DFT results

Crystal, Symmetry, System, Theory, Remark, Electron affinity [eV]
orthorhombic Li2GeO3, "Cmc21, orthorhombic", "(100)-oriented surface, film thickness 9.6 Å", PBEsol, -, 2.5
rhombohedral GaS, "R3m, rhombohedral", "freestanding sheet, 4L", MS2, -, 4.0
H2MnO2, -, freestanding sheet, PBEsol, -, 1.6
trigonal ordered GaTe0.5Se0.5, "P3m1, trigonal", "freestanding sheet, 1L nanosheet", PBE+D3(BJ), doubtful, 4.2